When HCOOH* → COOH* + H* on Ru(0001) at a DMBD precoverage of 1.3 nm⁻² (1.59 nm² cell, dmbd: 2,3-dimethylbutadiene) is calculated with RPBE//rev-vdW-DF2 (remark: any barrier to entering the layer is left out), the Ea,app (from the gas-phase reactant) is 0.49 eV.

When the etch step (*Ge)(*GeH)Ge(OH)2 + H2O(g) + H2O(g) → (*GeH)Ge(OH)3 + *GeH + H2O(g) (H2O breaking the Ge-Ge back bond, with a second H2O as the proton's relay; once the site has reacted with 1 H2O) on (110)-oriented germanium in which every top surface atom carries one H atom (1.36 nm² supercell) is calculated with transition-state theory on HSE06-D3(BJ)//r²SCAN+rVV10 with a ωB97M-V cluster correction (remark: r2SCAN+rVV10 missed its lab check on barriers), the decadic logarithm of the barrier-crossing rate constant in s⁻¹ from the adsorbed state at 25 °C is -4.9, the decadic logarithm of the barrier-crossing rate constant in s⁻¹ from the adsorbed state at 250 °C is 2.7 and the decadic logarithm of the barrier-crossing rate constant in s⁻¹ from the adsorbed state at 600 °C is 6.8.

When a Ga atom (bonded to 6 O; 3.73 Å from the defect) at an O vacancy (charge +2; the missing O was bonded to 4 In; nearest metals In at 2.2 Å, In at 2.4 Å, In at 2.6 Å, In at 2.7 Å and In at 3.5 Å) in amorphous In-Ga-O with In:Ga = 2:1 is calculated with HSE06 on r²SCAN geometries (remark: such values missed their lab check; a learned potential made the glass), the nuclear quadrupole coupling constant C_Q of ⁷¹Ga is 12.0 MHz.

We ran RPBE//r²SCAN+rVV10 on the reaction O-H* + CoCp2 → O-Co(C5H5)* + CpH (first ligand exchange) on hydroxylated monoclinic HfO2(-111), with 2.3 terminal OH and 2.3 bridging OH per nm² (1.31 nm² cell) (remark: not checked against measurements) and found that its pre-reaction adsorption energy, negative when bound is 0.26 eV, its reaction energy at the most stable site found, from separated reactants to separated products is 0.78 eV and its energy change from separated reactants to products still adsorbed on the surface is 1.30 eV.

When the reaction Al-N-H* + Ti(NMe2)4 → Al-N-Ti(NMe2)3* + HNMe2 (next cycle's ligand exchange; following N-H* + AlMe3 → N-AlMe2* + CH4 and then N-AlMe2* + NH3 → N-AlMe(NH2)* + CH4 and then N-AlMe(NH2)* + NH3 → N-Al(NH2)2* + CH4; the grafted Al is bonded to one N and two NH2 of the surface) on (0001)-oriented beta-Si3N4 with surface concentrations of 6.0 NH2/nm2 and 6.0 NH/nm2 (1.50 nm² surface cell) is calculated with transition-state theory on HSE06-D3(BJ)//r²SCAN+rVV10 (remark: r2SCAN+rVV10 missed its lab check on barriers), the decadic logarithm of the unimolecular rate constant (s⁻¹) for reaction of the adsorbed complex at 100 °C is 4.2, the decadic logarithm of the unimolecular rate constant (s⁻¹) for reaction of the adsorbed complex at 200 °C is 5.9, the decadic logarithm of the unimolecular rate constant (s⁻¹) for reaction of the adsorbed complex at 300 °C is 6.9 and the decadic logarithm of the unimolecular rate constant (s⁻¹) for reaction of the adsorbed complex at 400 °C is 7.6.

We ran rev-vdW-DF2 on Ta on W's site in free-standing monolayer WS2 (2H) under 2% biaxial tension (remark: such values missed their lab check) and found that its (0/+) charge transition level above the VBM is -0.28 eV, its (0/+) charge transition level below the CBM is 1.73 eV, its defect level ε(+1/0) with respect to the vacuum level is -6.15 eV, its (-/0) charge transition level above the VBM is 0.50 eV, its (-/0) charge transition level below the CBM is 0.95 eV and its defect level ε(0/-1) with respect to the vacuum level is -5.36 eV.

When the gas-phase dissociative ionization e⁻ + YH(OiPr)2 → YH(OiPr)⁺ + OiPr + 2 e⁻ is calculated with r²SCAN-D4//ωB97X-D3(BJ) (remark: not checked against measurements), the thermochemical threshold Eth(0 K) is 10.38 eV.

We ran r²SCAN+rVV10 with HSE06 band edges on Ir on Al's site in GaAlSb2 in P-4m2 (an ordered alloy, with the pure elements as reservoirs) (remark: a lower state may be missing; not checked against measurements) and found that its energy of defect formation with the Fermi level at the gap centre is 2.23 eV and its ground-state defect charge for EF − EV = Eg/2 is 0.00 e.

When a Ga atom (with a share of the trapped electrons; neighbours O at 1.88, 1.89 and 1.93 Å; nearest metal Ga at 2.56 Å; 1.48 Å from the defect) at an O vacancy with one H 2.8 Å away (charge -1; as H on metal; the missing O was bonded to 2 Ga and 2 Zn; the metals nearest to the vacant site are Ga at 1.5 Å, Ga at 1.6 Å, Zn at 2.5 Å, Zn at 2.8 Å and Ga at 3.6 Å) in InGaZnO4 in a low-density amorphous state at 5.24 g/cm³ is calculated with r²SCAN (remark: not checked against measurements; a learned potential made the glass; metals trap two of the electrons, and in HSE06 such forms are almost never as stable as charge +1; without the cell's charged background, about 0.2 eV higher per unit of positive charge; with the core hole its sign may differ), the initial-state gallium 1s core-electron binding energy minus its mean value in the film without defects is -0.03 eV and the Ga 1s binding energy shift in the initial-state approximation, relative to the same atom without the defect is -0.02 eV.

When Si on In's site next to interstitial O in bixbyite In2O3 in Ia-3 (charge +2, C1 symmetry, local vibrational mode: the 3rd highest of 5) is calculated with r²SCAN, the mode kinetic energy fraction on O at 1.77 Å from the defect's Si is 0.35, the mode kinetic energy fraction on O at 1.78 Å from the defect's Si is 0.21, the fraction of the mode's kinetic energy localized on the defect's Si atom is 0.18, the fraction of the mode's kinetic energy localized on the defect's O atom is 0.05, the mode kinetic energy fraction on O at 1.91 Å from the defect's Si is 0.05 and the mode kinetic energy fraction on O at 1.93 Å from the defect's Si is 0.04.

We ran PBEsol on the Ti adatom on Si/Ti-terminated C54 TiSi2(100) (as-cut bulk termination, a the shortest axis, c the longest axis) (remark: the same calculation in r2SCAN missed its lab check on pure metals' adatoms; a lower path may exist; may depend on the cell's size; may not be converged with the cell's size; uses lower magnetic states in which it wasn't relaxed; this ideal face wouldn't be stable in equilibrium; the path runs obliquely to this direction) and found that its hopping barrier along [0-11] is 2.03 eV, its diffusion activation energy Q = E_f + Em along [0-11], stoichiometric crystal at 300 °C is 2.19 eV and its ΔE_mig (∥ [0-11], relative to lowest metastable state on path) is 1.00 eV.

When the reaction Ir(CH2CHCH2)3* → Ir(CH2CHCH2)2(CH2CHCH)* + H* on Ir(211) precovered with 5.5 H per nm² (1.82 nm² cell) is calculated with harmonic transition-state theory on r²SCAN+rVV10//rev-vdW-DF2 (remark: the same calculation in rev-vdW-DF2 missed its lab check on clean surfaces' barriers; the barrier may be too high, as the path starts above the reactants' lowest state; any barrier to entering the layer is left out; may be too fast, as any rise to the separated fragments isn't counted), the log10 of the reactive sticking coefficient at 300 °C, neglecting site blocking by the layer is 0.0.